Calculated properties

With r²SCAN-D4//ωB97X-D3(BJ), we obtain for the gas-phase dissociative electron attachment e⁻ + SbH2(OtBu) → SbH(OtBu) + H⁻ (remark: not checked against measurements) a thermochemical threshold energy at 0 K of 1.92 eV. With r²SCAN-D4//ωB97X-D3(BJ), we obtain for the gas-phase dissociative electron attachment e⁻ + Cr(CO)4(PMe3) → Cr(CO)4⁻ + PMe3 (remark: not checked against measurements) a thermochemical threshold energy at 0 K of 0.02 eV. Calculations on the gas-phase dissociative ionization e⁻ + AcOtBu → CH3C(O)OC(CH3)2⁺ + CH3 + 2 e⁻ (parent molecule: tert-butyl acetate) with CCSD(T)//ωB97X-D3(BJ) yield a thermochemical threshold energy at 0 K of 10.08 eV. With r²SCAN-D4//ωB97X-D3(BJ), we obtain for dissociative electron ionisation of an isolated MoF₅(NiPr₂) molecule giving neutral MoF₄(NiPr₂), F⁺ and 2 outgoing electrons (remark: not checked against measurements) a thermochemical threshold energy at 0 K of 21.29 eV. With r²SCAN-D4//ωB97X-D3(BJ), we obtain for the gas-phase dissociative electron attachment e⁻ + CoCp(CO)(OH2) → Co(CO)(OH2)⁻ + Cp (remark: not checked against measurements; a ground state's spin is unsure) a thermochemical threshold energy at 0 K of 2.44 eV. With PBE0-D3(BJ)//ωB97X-D3(BJ), we obtain for the gas-phase dissociative electron attachment e⁻ + Ru(CO)2(tBu-dad) → Ru(CO)2 + tBu-dad⁻ (tBu-dad: 1,4-di-tert-butyl-1,4-diazabutadiene) (remark: not checked against measurements; a ground state's spin is unsure) a thermochemical threshold energy at 0 K of 2.67 eV. Calculations on the gas-phase dissociative electron attachment e⁻ + Ni(OH)(dmap) → Ni(OH) + dmap⁻ (dmap: 1-dimethylamino-2-propoxo) with B2GP-PLYP-D3(BJ)//ωB97X-D3(BJ) (remark: not checked against measurements; spin-contaminated; an electronic state is unsure) yield a thermochemical threshold energy at 0 K of 3.16 eV. With ωB97M-V//ωB97X-D3(BJ), we obtain for gas-phase e⁻ + Mo(CO)₅(C5H5N) → Mo(CO)₅ + [C5H5N]⁺ + 2 e⁻ (py: pyridine) (remark: not checked against measurements) a thermochemical threshold energy at 0 K of 10.46 eV. Calculations on the gas-phase dissociative electron attachment e⁻ + NiH(dmamp) → NiH + dmamp⁻ (dmamp: 1-dimethylamino-2-methyl-2-propoxo) with r²SCAN-D4//ωB97X-D3(BJ) (remark: not checked against measurements) yield a thermochemical threshold energy at 0 K of 2.05 eV. With PBE0-D3(BJ)//ωB97X-D3(BJ), we obtain for the gas-phase dissociative ionization e⁻ + GeMe3(dmp) → GeMe2(dmp) + CH3⁺ + 2 e⁻ (dmp: 3-dimethylaminopropyl) (remark: not checked against measurements) a thermochemical threshold energy at 0 K of 13.27 eV. With r²SCAN-D4//ωB97X-D3(BJ), we obtain for the gas-phase dissociative ionization e⁻ + AlCl2(hmds) → AlCl(hmds) + Cl⁺ + 2 e⁻ (hmds: bis(trimethylsilyl)amido) (remark: not checked against measurements) a thermochemical threshold energy at 0 K of 18.09 eV. With CCSD(T)//ωB97X-D3(BJ), we obtain for the WF₄(AsH₃)⁺ + O + 2e⁻ channel in electron ionization of gaseous WOF₄(AsH₃) (remark: not checked against measurements; some of this molecule's thresholds have a large triples correction) a thermochemical threshold energy at 0 K of 15.01 eV. With r²SCAN-D4//ωB97X-D3(BJ), we obtain for the gas-phase dissociative ionization e⁻ + ScH(NEtMe)2 → ScH(NEtMe)⁺ + NEtMe + 2 e⁻ (remark: not checked against measurements) a thermochemical threshold energy at 0 K of 9.12 eV. Calculations on the gas-phase dissociative electron attachment e⁻ + Mo(NtBu)Cl → Mo(NtBu) + Cl⁻ with CCSD(T)//ωB97X-D3(BJ) (remark: not checked against measurements; some of this molecule's thresholds have a large triples correction; a ground state's spin is unsure; spin-contaminated) yield a thermochemical threshold energy at 0 K of 1.43 eV. With PBE0-D3(BJ)//ωB97X-D3(BJ), we obtain for the gas-phase dissociative electron attachment e⁻ + TaO(OH)(OtBu)2 → Ta(OH)(OtBu)2⁻ + O (remark: not checked against measurements) a thermochemical threshold energy at 0 K of 8.17 eV. With CCSD(T)//ωB97X-D3(BJ), we obtain for the gas-phase dissociative electron attachment e⁻ + SnF4(OH2) → SnF3(OH2) + F⁻ (remark: not checked against measurements) a thermochemical threshold energy at 0 K of 1.53 eV. Calculations on the gas-phase dissociative ionization e⁻ + Si(NMe2) → Si + NMe2⁺ (rearranged) + 2 e⁻ with B2GP-PLYP-D3(BJ)//ωB97X-D3(BJ) (remark: not checked against measurements) yield a thermochemical threshold energy at 0 K of 9.67 eV. Calculations on gas-phase electron-impact dipolar dissociation of CuCl(C4H8O) to CuCl⁻ + C4H8O⁺ + e⁻ (thf: tetrahydrofuran) with CCSD(T)//ωB97X-D3(BJ) (remark: not checked against measurements) yield a thermochemical threshold energy at 0 K of 9.76 eV. Calculations on the gas-phase dissociative ionization e⁻ + Nb(NtBu)F → Nb(NtBu)⁺ + F + 2 e⁻ with CCSD(T)//ωB97X-D3(BJ) (remark: not checked against measurements; some of this molecule's thresholds have a large triples correction) yield a thermochemical threshold energy at 0 K of 12.49 eV. With CCSD(T)//ωB97X-D3(BJ), we obtain for the gas-phase dissociative electron attachment e⁻ + SnCl3(SMe) → SnCl3⁻ + SMe (remark: not checked against measurements) a thermochemical threshold energy at 0 K of -1.32 eV. Calculations on the gas-phase dissociative ionization e⁻ + Hf(NH2)2(NMe2) → Hf(NH2)2 + NMe2⁺ (rearranged) + 2 e⁻ with B2GP-PLYP-D3(BJ)//ωB97X-D3(BJ) (remark: not checked against measurements; the spin-orbit correction may lower a closed shell slightly too much) yield a thermochemical threshold energy at 0 K of 9.60 eV. With ωB97M-V//ωB97X-D3(BJ), we obtain for the gas-phase ion-pair formation e⁻ + MgCl(NEtMe) → Mg(NEtMe)⁺ (rearranged) + Cl⁻ + e⁻ (remark: not checked against measurements) a thermochemical threshold energy at 0 K of 7.91 eV. Calculations on the gas-phase dissociative electron attachment e⁻ + BCl2(hmds) → BCl(hmds)⁻ (rearranged) + Cl (hmds: bis(trimethylsilyl)amido) with PBE0-D3(BJ)//ωB97X-D3(BJ) (remark: not checked against measurements) yield a thermochemical threshold energy at 0 K of 2.77 eV. With B2GP-PLYP-D3(BJ)//ωB97X-D3(BJ), we obtain for the gas-phase dissociative ionization e⁻ + Hf(NHMe)(NMe2)3 → Hf(NMe2)3 + NHMe⁺ (rearranged) + 2 e⁻ (remark: not checked against measurements) a thermochemical threshold energy at 0 K of 10.31 eV.